Computed values

compound  space group  system  theory  remark  result
Mo (molybdenum)  #229  Sc diffusion via vacancies, occupying the Mo lattice site, associated with a missing Mo atom  PBEsol on r2SCAN geometries  not checked against measurements  migration barrier (in all three dimensions) 1.30 eV; top of the highest hop in which the guest moves (above the lowest guest-vacancy pair) 0.70 eV; solute-vacancy binding energy (positive if they attract) 0.06 eV
amorphous In-Ga oxide (In:Ga = 1:2)  -  O atom (bonded to 3 Ga at 1.87 to 1.97 Å), defect-free, quenched sample 8  LAK on r2SCAN geometries  such values missed their lab check; a learned potential made the glass  quadrupole coupling C_Q of ¹⁷O 6.00 MHz
amorphous multicomponent oxide with In, Ga and Zn cations in a mole ratio of 4:1:1  -  O atom (neighbours Zn at 2.02 Å (which has 4 O), In at 2.08 Å (5 O), In at 2.09 Å (6 O); 2.38 Å from the defect) at interstitial H (charge -1; as H on metal; nearest metals In at 1.8 Å, Zn at 2.0 Å, In at 2.6 Å, Ga at 3.0 Å and Ga at 3.2 Å)  r2SCAN ΔSCF  not checked against measurements; a learned potential made the glass; usually not the lowest form at this charge; without the cell's charged background, about 0.2 eV higher per unit of positive charge  core-level O 1s binding-energy shift (relative to its element's mean in the defect-free film) -0.73 eV
GaN(0001) surface with 3/4 of the topmost Ga atoms terminated by NH2 and the remaining 1/4 by NH3  -  O atom (in CHO2, which has no bond to the surface; bonded to C; accepting 2 H bonds from N; one of 2 alike) of reacted HCOOH (split into CHO2 (with no bond to the surface) and H (on N)), θ = 0.95 nm⁻²  r2SCAN+rVV10  the slab has an unscreened polarization field; other products may be lower  bond length O-C 1.24 Å; shortest hydrogen-bond length from H to its acceptor (accepted from N) 1.99 Å; height above the adsorbate-free surface's top heavy atom 2.3 Å
Si-O bond breaking by acid hydrolysis (H3O⁺, aqueous) in the Si(CH3)F2-OSiH3 cluster model of a low-dielectric-constant organosilicate  -  plus 3 explicit H2O, etchant conc. 1 M, proceeding associatively on a path other than the lowest found  LC-ωPBE-D3(BJ)/SMD//B3LYP-D4  this method missed its lab check; probably too high, as the hydronium must stay beside the bond  Gibbs energy barrier at 25 °C (largest rise from the reactants or any minimum reached first) 96.8 kJ/mol
amorphous Ga2O3 (a-Ga2O3)  -  O atom (bonded to 4 Ga; 3.79 Å from the defect) at interstitial H (charge -1; as H on metal; nearest metals Ga at 1.7 Å, Ga at 1.9 Å, Ga at 2.8 Å, Ga at 3.2 Å and Ga at 3.3 Å)  LAK on r2SCAN geometries  such values missed their lab check; a learned potential made the glass; usually not the lowest form at this charge  quadrupole coupling C_Q of ¹⁷O -2.17 MHz
ferroelectric Pca2_1 HfO2(001) film sandwiched between Mo(110) electrodes under short-circuit conditions  -  8 cation planes thick, bcc Mo strained to fit the film, abrupt single-domain model, polarization counted from cubic fluorite, with 1 O added for each outermost cation at its top interface  r2SCAN+rVV10  not checked against measurements; an energy is sensitive to the k-mesh  energy difference between the polarities (polarized up minus down) -0.34 J/m²
aqueous conversion of [Ba(H2O)9]²⁺ (tricapped trigonal prismatic, singlet) to [Ba(H2O)7]²⁺ (capped trigonal prismatic, singlet)  -  balanced with H2O(l)  LC-ωPBE-D3(BJ)/SMD//B3LYP-D4 with no outer waters  not checked against measurements  standard Gibbs energy change at 25 °C -4.9 kJ/mol